- trigonal BeCdHgSe3 in P3m1, +1% biaxial strain in the (0001) plane, other dimensions held: MVS electron effective mass 0.16 electron masses